Calculated properties

* ordered ScSe0.5S0.5 (space group R3m): DFT (r2SCAN) enthalpy of formation -1.98 eV per atom
* V2CrCo3Ga2 (space group Pn-3m): PBEsol+DMFT at 600 K with a fixed double counting, paramagnetic band gap of the paramagnetic state from DMFT 0.0 eV, DMFT mass enhancement 1/Z 1.72, Sommerfeld constant per formula unit calculated within DMFT 27.6 mJ/(mol K²), largest instantaneous local magnetic moment along one axis from DMFT 2.08 Bohr magnetons, largest long-lived local moment of the paramagnet along a single axis from dynamical mean-field theory 0.53 Bohr magnetons